According to LAK on r²SCAN geometries, P63mc 4H-SiC with 2.08% B occupancy of the C sublattice (1.0×10²¹ cm⁻³) (periodic array of neutral dopants, site beside 4 Si (quasi-cubic), at the undoped r2SCAN lattice, site symmetry 3m, no spin-orbit coupling) (remark: not checked against measurements; another form is close in energy, and other methods may prefer it) has a net magnetic moment per dopant of 0.26 μB, a local magnetization on B of 0.04 μB and a magnetic moment on the atoms neighboring B of 0.02 μB.